compound & system & method & remark & result \\
\hline
gaseous Cu(NH2)2Cl & - & PBE0-D3(BJ)//ωB97X-D3(BJ) & spin-contaminated & relative energy of the triplet state (singlet taken as zero) 11.9 kJ mol⁻¹ \\
clean RuAl(110) slab & O atom (bonded to Al and 2 Ru of the surface) of adsorbed atomic O, coverage 1.00 per nm² & RPBE ΔSCF on r2SCAN+rVV10 geometries & not checked against measurements & O 1s chemical shift from oxygen bonded to 2 H in the free H$_2$O molecule, vacuum-referenced by adding the adsorbate-free surface's work function -5.42 eV \\